{"formula": "BiMg2O6Sc", "sg": "R3, No. 146", "xc": "DFT-r2SCAN", "remark": "signs depend on the cell's orientation", "piezoelectric stress coefficient e11 [C/m2]": 0.00, "piezoelectric stress coefficient e14 [C/m2]": -0.01, "piezoelectric stress coefficient e15 [C/m2]": -0.16, "piezoelectric stress coefficient e22 [C/m2]": -0.16, "piezoelectric stress coefficient e31 [C/m2]": 0.43, "piezoelectric stress coefficient e33 [C/m2]": 0.48}
{"formula": "copper mercury iodide (Cu2HgI4)", "sg": "P-42m, No. 111", "xc": "r²SCAN+rVV10 and r²SCAN", "remark": "signs depend on the cell's orientation", "piezoelectric stress coefficient e14 [C/m2]": -0.30, "piezoelectric stress coefficient e36 [C/m2]": -0.28}
{"formula": "FeSe4V2", "sg": "Cm, No. 8", "xc": "r²SCAN+U and HSE06", "remark": "signs depend on the cell's orientation", "piezoelectric stress coefficient e21 [C/m2]": -0.01, "piezoelectric stress coefficient e22 [C/m2]": -0.15, "piezoelectric stress coefficient e23 [C/m2]": 0.03, "piezoelectric stress coefficient e24 [C/m2]": 0.13, "piezoelectric stress coefficient e25 [C/m2]": 0.05, "piezoelectric stress coefficient e26 [C/m2]": 0.01}
{"formula": "CdZnSe2", "sg": "P-4m2", "xc": "r²SCAN+rVV10 and r²SCAN", "remark": "signs depend on the cell's orientation", "piezoelectric stress coefficient e15 [C/m2]": -0.17, "piezoelectric stress coefficient e31 [C/m2]": -0.12}
{"formula": "BaCu2F2Se2Sr", "sg": "P4mm, No. 99", "xc": "DFT-r2SCAN", "remark": "signs depend on the cell's orientation", "piezoelectric stress coefficient e15 [C/m2]": -0.05, "piezoelectric stress coefficient e31 [C/m2]": -0.16, "piezoelectric stress coefficient e33 [C/m2]": -0.01}
{"formula": "LaHfF7", "sg": "P21", "xc": "DFT-r2SCAN", "remark": "signs depend on the cell's orientation", "piezoelectric stress coefficient e34 [C/m2]": -0.01, "piezoelectric stress coefficient e36 [C/m2]": -0.04}
{"formula": "GdO6Y3", "sg": "C2, No. 5", "xc": "r²SCAN and HSE06", "remark": "signs depend on the cell's orientation", "piezoelectric stress coefficient e14 [C/m2]": 0.00, "piezoelectric stress coefficient e16 [C/m2]": 0.01, "piezoelectric stress coefficient e21 [C/m2]": 0.03, "piezoelectric stress coefficient e22 [C/m2]": 0.04, "piezoelectric stress coefficient e23 [C/m2]": 0.03, "piezoelectric stress coefficient e25 [C/m2]": 0.00}
{"formula": "BaF12V2", "sg": "C2, No. 5", "xc": "r²SCAN+rVV10 and r²SCAN", "remark": "signs depend on the cell's orientation", "piezoelectric stress coefficient e34 [C/m2]": -0.02, "piezoelectric stress coefficient e36 [C/m2]": 0.04}
{"formula": "Cu3STaTe3", "sg": "R3m, No. 160", "xc": "r²SCAN+rVV10 and r²SCAN", "remark": "signs depend on the cell's orientation", "piezoelectric stress coefficient e15 [C/m2]": 0.08, "piezoelectric stress coefficient e22 [C/m2]": 0.04, "piezoelectric stress coefficient e31 [C/m2]": 0.03, "piezoelectric stress coefficient e33 [C/m2]": -0.19}
{"formula": "V9S8", "sg": "P1", "xc": "r²SCAN+U and HSE06", "remark": "signs depend on the cell's orientation", "piezoelectric stress coefficient e21 [C/m2]": -0.16, "piezoelectric stress coefficient e22 [C/m2]": -0.23, "piezoelectric stress coefficient e23 [C/m2]": -0.06, "piezoelectric stress coefficient e24 [C/m2]": -0.09, "piezoelectric stress coefficient e25 [C/m2]": 0.12, "piezoelectric stress coefficient e26 [C/m2]": 0.03}
{"formula": "Rb2ThF6", "sg": "P-62m", "xc": "DFT-r2SCAN", "remark": "signs depend on the cell's orientation", "piezoelectric stress coefficient e11 [C/m2]": 0.20}
{"formula": "ordered inverse spinel magnesium indium oxide", "sg": "P4122, No. 91", "xc": "DFT-r2SCAN", "remark": "signs depend on the cell's orientation", "piezoelectric stress coefficient e14 [C/m2]": -0.01}